Computed values

An O atom (bonded to 2 In and 1 Zn; 3.17 Å from the defect) at interstitial H (charge -1; as H on metal; nearest metals Ga at 1.6 Å, Zn at 2.4 Å, Zn at 2.4 Å, Zn at 2.8 Å and In at 3.0 Å) in low-density a-InGaZnO₄ (ρ = 5.24 g/cm³) was studied in LAK on r2SCAN geometries (remark: such values missed their lab check; a learned potential made the glass; usually not the lowest form at this charge), where its electric quadrupole coupling constant C_Q of the O-17 nucleus equals 3.99 MHz.